## α-cristobalite SiO2(101) with 4.9 single silanols per nm², C atom (in C4H10Ga; bonded to 2 H, C and Ga; one of 2 alike) of the adsorbed product of the step O-H* + GaEt3 → O-GaEt2* + C2H6, coverage 0.61 per nm²
r²SCAN ΔSCF on r²SCAN+rVV10 geometries results
remark: its lab check passed, but had no case like this; the product may have lower forms
C 1s core-level binding energy (CLBE, from the surface's pre-adsorption vacuum level, aligned to one measured peak): 289.12 eV

## InGaZnO4 (amorphous, low density, 5.53 g/cm³), O atom (bonded to 1 In, 1 Ga and 1 Zn; 3.16 Å from the defect) at interstitial H (charge -1; as H on metal; nearest metals Zn at 1.7 Å, In at 1.9 Å, Ga at 3.1 Å, Ga at 3.4 Å and Zn at 3.4 Å)
r²SCAN results
remark: such values missed their lab check; a learned potential made the glass; usually not the lowest form at this charge
nuclear quadrupole coupling constant C_Q of ¹⁷O: 5.10 MHz
asymmetry parameter η of the electric field gradient tensor: 0.62